First-principles data

Ta7Fe6 (space group R-3m), (10-11) surface, 8.4 Å film by GGA-PBEsol -> electronic density of states near the Fermi level (within about 0.2 eV) 1.305 states/eV per atom, spin polarisation near the Fermi level -13.03 %, highest spin moment of any atom 2.140 μB
F6Li2Nb (space group P-31m), (10-10)-oriented surface, film 17.1 angstroms in thickness by r2SCAN+SOC -> electronic density of states near the Fermi level (within about 0.2 eV) 1.320 states/eV per atom
Ag7Cu3 (space group P4mm), (110)-oriented surface, film 8.0 angstroms in thickness by r2SCAN+SOC (remark: doubtful) -> electronic density of states near the Fermi level (within about 0.2 eV) 0.247 states/eV per atom
Nb3V (space group Fm-3m) by HLE17 -> electronic density of states near the Fermi level (within about 0.2 eV) 1.784 states/eV per atom, ⟨v_F⟩ 3.862 10⁵ m/s